Crystal	Theory	Remark	Result
amorphous As28Ge28Te23Se21	r2SCAN+rVV10	a learned potential made the glass	mean Born charge (As) 0.17 e; mean Born charge (Ge) 1.99 e; mean Born charge (Se) -1.70 e; mean Born charge (Te) -1.10 e
glassy In₂₅Sn₉.₆W₂.₂O₆₃.₂	r2SCAN+rVV10	a learned potential made the glass; this method failed its lab check; its conductivities tend to be low	Allen-Feldman thermal conductivity (600 K) 0.864 W/(m K)
glassy In₁₃.₄Sn₁₁.₄Zn₁₁.₄Zr₃.₁O₆₀.₆	r2SCAN+rVV10	a learned potential made the glass	density 6.49 g/cm³
glassy GeS (atomic ratio Ge:S = 35:65)	r2SCAN+rVV10	a learned potential made the glass	density 2.77 g/cm³